Computed values

With optB88-vdW, we obtain for Ta2Sn (#139) a formation energy of 0.02 eV atom⁻¹.
With r²SCAN, we obtain for YbMg2Sb2 (#164) a formation energy of -0.85 eV atom⁻¹.
With MACE-MPA-0 (machine-learned potential), we obtain for Ni4Sn5Ge3 (P-43m) a bulk modulus of 86 GPa.
With PBEsol, we obtain for CaGa2S2Te2 (#5) a bulk modulus of 31 GPa.
Calculations on Al2ZnGeO6 (#146) (at the lattice parameters of Sc2ZnGeO6) with PBEsol yield a lowest optical phonon frequency at Γ (imaginary shown as negative) of 43.11 1/cm.
Calculations on GeSi6C (#160) (pressure: 10 GPa) with HSE06 yield a density of states within about 0.2 eV of the Fermi energy of 0.017 states/eV per atom.
Calculations on ordered Al0.5In0.5Te (#23) with PBEsol yield a mean atomic volume of 28.5 Å^3/atom.
Calculations on SrZnPdGe2 (I-4m2) (on the lattice of SrMgPdGe2) with HSE06 yield a density of states within about 0.2 eV of the Fermi energy of 0.293 states/eV per atom.